{"formula": "Ag2BeSiTe2Se2", "sg": "C2", "xc": "r²SCAN", "median photon energy hν for optical transitions [eV]": 4.734, "mixing enthalpy with respect to I-4 BeAg2SiTe4 and I-4 BeAg2SiSe4 [meV/atom]": 14.06}
{"formula": "Ba4SSe3(11-20) surface", "sg": "R-3m", "case": "11.5 Å thin film", "xc": "HSE06", "electron affinity [eV]": 1.9}
{"formula": "D019 Ir3Mo", "case": "Zr substituting for Ir (Zr_Ir), 16.7% Zr doping", "xc": "HSE06", "average DOS within approximately ±0.4 eV of the Fermi level [states/eV per atom]": 0.527}
{"formula": "CuScCaSe3", "sg": "Cmcm", "case": "Ni substituting for Cu (Ni_Cu), 1/6 substitution", "xc": "PBEsol", "remark": "doubtful", "M_tot per cell [μB]": 0.500, "highest spin moment of any atom [μB]": 0.281}
{"formula": "La2CuAuIn6", "sg": "Amm2", "xc": "r²SCAN", "E_form [eV/atom]": -0.6}
{"formula": "AlY3Se2(001) surface", "sg": "Immm", "case": "6.3 Å thin film", "xc": "BLYP", "remark": "doubtful: the average over energy may be far from the value at the Fermi level itself, and can even change the other way", "average DOS within approximately ±0.2 eV of the Fermi level [states/eV per atom]": 0.509}
{"formula": "GaCo3Mn2", "sg": "P-3m1", "case": "Ge substituting for Ga (Ge_Ga), 1/6 substitution", "xc": "GAM", "average DOS within approximately ±0.4 eV of the Fermi level [states/eV per atom]": 1.020, "near-EF spin polarization [%]": -9.45, "M_tot per cell [μB]": 57.11, "highest spin moment of any atom [μB]": 3.107}
{"formula": "Bi2TmO4Cl", "sg": "P4/mmm", "case": "neutral Cl monovacancy (V_Cl), 32-atom host supercell", "xc": "PBEsol", "average DOS within approximately ±0.4 eV of the Fermi level [states/eV per atom]": 0.724, "near-EF spin polarization [%]": -96.96, "M_tot per cell [μB]": 7.141, "highest spin moment of any atom [μB]": 1.713}